Computed values

* AgCu9 [C2/m]: PET-MAD-S 1.6 (machine-learned potential) shear modulus (Hill average) 46.16 GPa, Young's modulus (Hill average) 123.6 GPa, Poisson's ratio (Hill average) 0.339, longitudinal speed of sound in a polycrystal 4.508 km/s, transverse speed of sound in a polycrystal 2.223 km/s, elastic Debye temperature 323.8 K